DFT results

| formula | symmetry | system | functional | stiffness matrix element C44 [GPa] | Poisson's ratio (Hill) | polycrystalline longitudinal sound velocity [km s⁻¹] | transverse acoustic velocity vT in polycrystalline form [km s⁻¹] | θD^el [K] |
|---|---|---|---|---|---|---|---|---|
| PbBi2O6 | P-31m | using the CaBi2O6 cell parameters | MACE-MPA-0 (machine-learned potential) | 40.62 | 0.362 | 4.329 | 2.010 | 270.9 |
| Mg4Cd2STe5 | P3m1 | - | PET-MAD-S 1.6 (machine-learned potential) | 20.66 | 0.301 | 3.888 | 2.074 | 234.3 |